{"formula": "rhombohedral Sc4AlGa3O12 (scandium aluminum gallium oxide)", "sg": "R3, no. 146", "xc": "DFT-PBEsol", "remark": "doubtful: the cell and its end members may not have kept one structure", "energy of mixing from ScGaO3 and ScAlO3 in the R32 structure [meV/atom]": 0.033}